Computed values

1. Nb3Ru2Mo4 (space group P-3m1): DFT (PBEsol) (remark: without LO-TO splitting) highest-frequency Γ mode without LO–TO splitting 242 cm-1